Calculated properties

We ran vdW-DF-C09 on a neutral vacant Fe site in β-lithium iron phosphate (28 atoms per supercell) and found that its calculated energy gap between occupied and unoccupied states is 0.000 eV.
We ran DD-RSH-CAM on a neutral Ca interstitial in As1 Ca1 Mg2 P1 [No. 156] (30 atoms per supercell) and found that its calculated energy gap between occupied and unoccupied states is 0.000 eV.
We ran r2SCAN on a P-on-Si substitution (site 3 of 7) in C8 Si7 Sn1 [No. 160] (P doping level: 14.3%) and found that its calculated energy gap between occupied and unoccupied states is 0.000 eV.
We ran HISS on a Cd-on-Ag substitution in silver chromium thiophosphate [No. 13] (1/4 substitution) (remark: not the ground state) and found that its calculated energy gap between occupied and unoccupied states is 1.257 eV, its total spin moment ms of the cell is 11 Bohr magnetons and its maximum local spin moment is 3.013 Bohr magnetons.
When a free-standing 2D crystal of Se3 Te1 Zr2 is calculated with MS-B86bl, the calculated energy gap between occupied and unoccupied states is 0.181 eV.
When P substituting for Hg in HgTe [P3221] (1 in 12) is calculated with r2SCAN, the calculated energy gap between occupied and unoccupied states is 0.000 eV.
We ran LDA on a Te-on-In substitution in indium monosulfide [No. 58] (Te doping level: 12.5%) and found that its calculated energy gap between occupied and unoccupied states is 0.000 eV.
When a neutral Ir vacancy in TiMnIrGe [F-43m] (32-atom cell) is calculated with HSE06, the calculated energy gap between occupied and unoccupied states is 0.165 eV, the total spin moment ms of the cell is 3 Bohr magnetons and the maximum local spin moment is 3.991 Bohr magnetons.
We ran r2SCAN0 on a Hf-on-Ta substitution (site 2 of 2) in calciotantite (CaTa4O11) (1/8 substitution) and found that its calculated energy gap between occupied and unoccupied states is 3.046 eV, its total spin moment ms of the cell is 1 Bohr magnetons and its maximum local spin moment is 0.427 Bohr magnetons.
When a Bi-on-Se substitution (next to 1 Se) in As1 Se2 [No. 12] (1/24 substitution) is calculated with rVV10, the calculated energy gap between occupied and unoccupied states is 0.000 eV.
We ran HSE06 on a Ni-on-B substitution in magnesium boron nitride [No. 123] (1/4 substitution) and found that its calculated energy gap between occupied and unoccupied states is 0.000 eV, its total spin moment ms of the cell is 1 Bohr magnetons and its maximum local spin moment is 1.256 Bohr magnetons.
We ran HSE06 on a Si-on-Al substitution (next to 4 Sb) in Al1 As1 In2 Sb2 [No. 156] (Si doping level: 25%) (remark: doubtful: the moment doesn't fit the electron count, so bands are partly filled on this k-mesh) and found that its calculated energy gap between occupied and unoccupied states is 0.000 eV, its total spin moment ms of the cell is 0.778 Bohr magnetons and its maximum local spin moment is 0.157 Bohr magnetons.